{"compound": "GaAlSb₂", "space_group": "#8", "system": "+1.6% biaxial strain in the (001) plane", "method": "DFT (LDA)", "energy relative to the unstrained cell [meV/atom]": 4.328, "mean in-plane stress, positive in tension [GPa]": 1.531}